Simulation summary

Calculations on a V2Co2Zn(101) slab (P4/mbm) (slab thickness = 9.9 Å) with r²SCAN yield a density of states within about 0.2 eV of the Fermi level of 0.892 states/eV per atom.